{"formula": "monoclinic MnAg3Cl7", "sg": "Cm", "xc": "r2SCAN meta-GGA", "mean spins with what they induce (Mn) [μB]": 3.07}
{"formula": "tetragonal Ga2RuTi2", "sg": "P4/mbm", "xc": "r2SCAN meta-GGA", "reflectance (450 nm) [%]": 57, "reflectance (550 nm) [%]": 57, "reflectance (633 nm) [%]": 55, "reflectance (650 nm) [%]": 56}
{"formula": "orthorhombic AlIn2Y3", "sg": "Cmmm", "xc": "r2SCAN meta-GGA", "reflectance (450 nm) [%]": 63, "reflectance (550 nm) [%]": 60, "reflectance (633 nm) [%]": 61, "reflectance (650 nm) [%]": 61}
{"formula": "monoclinic MoMgO4", "sg": "P2/c", "xc": "r2SCAN meta-GGA", "field gradient Vzz (Mg) [×10²¹ V/m²]": 0.36, "field gradient's asymmetry (Mg)": 0.86, "quadrupole coupling size (Mg) [MHz]": 1.75, "highest NQR line (Mg) [MHz]": 0.473, "field gradient Vzz (Mo) [×10²¹ V/m²]": 12.0, "field gradient's asymmetry (Mo)": 0.13}
{"formula": "tetragonal IrSmSi3", "sg": "I4mm", "xc": "r2SCAN meta-GGA", "mean Bader charge (Sm) [e]": 1.64, "mean Bader charge (Ir) [e]": -2.51, "mean Bader charge (Si) [e]": 0.29}
{"formula": "GdSnGe", "sg": "Cmcm", "xc": "r2SCAN meta-GGA", "nearest neighbours (Ge–Ge) [Å]": 2.60, "nearest neighbours (Sn–Sn) [Å]": 2.95, "nearest neighbours (Gd–Ge) [Å]": 3.05}
{"formula": "monoclinic HfSe3O9", "sg": "Cc", "xc": "r²SCAN shifted to the HSE06 gap", "onset of direct absorption at 1 per μm [eV]": 5.46, "calculated onset above band gap [eV]": 0.03, "onset of direct absorption at 10 per μm [eV]": 5.58, "direct absorption at 589 nm [per μm]": 0.00, "efficiency of an ideal solar cell 0.5 μm thick by direct absorption [%]": 0.0}
{"formula": "tetragonal Al2Zn2Sm", "sg": "I4/mmm", "xc": "r2SCAN meta-GGA", "wavelength (dip in reflectance) [nm]": 400, "reflectance (dip in reflectance) [%]": 55}
{"formula": "trigonal Sn2Ni2ScLa", "sg": "P-3m1", "xc": "r2SCAN meta-GGA", "wavelength (dip in reflectance) [nm]": 630, "reflectance (dip in reflectance) [%]": 41}
{"formula": "monoclinic ZnN4H8Cl2", "sg": "C2/m", "xc": "r²SCAN+rVV10", "mean Bader charge (Zn) [e]": 1.25, "mean Bader charge (N) [e]": -0.79, "mean Bader charge (H) [e]": 0.43, "mean Bader charge (Cl) [e]": -0.75}
{"formula": "Ti2Ta2In", "sg": "I4/mmm", "xc": "r2SCAN meta-GGA", "reflectance (450 nm) [%]": 45, "reflectance (550 nm) [%]": 51, "reflectance (633 nm) [%]": 60, "reflectance (650 nm) [%]": 60}
{"formula": "tetragonal Sr5Si2Bi", "sg": "I4/mcm", "xc": "r2SCAN meta-GGA", "volume [Å³ per atom]": 34.0}
{"formula": "monoclinic Cu2Y3Ge4", "sg": "C2/m", "xc": "r2SCAN meta-GGA", "elastic constant (C46) [GPa]": -5.7}
{"formula": "tetragonal AlFeCo2", "sg": "P4/mmm", "xc": "r2SCAN meta-GGA", "interband ε2 (3 eV)": 17, "interband ε2 (5 eV)": 6.5}
{"formula": "orthorhombic NiAgF3", "sg": "Cmcm", "xc": "r²SCAN+U", "electron mass (along b) [m_e]": 0.46, "electron mass (along c) [m_e]": 0.49, "electron mass (along a) [m_e]": 0.52}
{"formula": "tetragonal Zn4Co", "sg": "I4/mmm", "xc": "r2SCAN meta-GGA", "nearest neighbours (Co–Zn) [Å]": 2.51, "nearest neighbours (Zn–Zn) [Å]": 2.62}